First-principles data

Compound; Space group; Theory; Result
InTa4S8; P63/mmc; r²SCAN; "Im ε_inter at ħω = 0.5 eV 18; Im ε_inter at ħω = 0.75 eV 3.9; Im ε_inter at ħω = 1 eV 2.4; Im ε_inter at ħω = 1.25 eV 2.2; Im ε_inter at ħω = 1.5 eV 0.78; Im ε_inter at ħω = 2 eV 0.66"
TiPtZn; Cmcm; r²SCAN; "Im ε_inter at ħω = 0.5 eV 46; Im ε_inter at ħω = 0.75 eV 51; Im ε_inter at ħω = 1 eV 35; Im ε_inter at ħω = 1.25 eV 30; Im ε_inter at ħω = 1.5 eV 31; Im ε_inter at ħω = 2 eV 23"
La2NiPt3Zn4; P-4m2; r²SCAN; "Im ε_inter at ħω = 0.5 eV 84; Im ε_inter at ħω = 0.75 eV 71; Im ε_inter at ħω = 1 eV 37; Im ε_inter at ħω = 1.25 eV 24; Im ε_inter at ħω = 1.5 eV 22; Im ε_inter at ħω = 2 eV 14"
MgRhCu4; F-43m; r²SCAN; "Im ε_inter at ħω = 3 eV 11; Im ε_inter at ħω = 5 eV 4.5"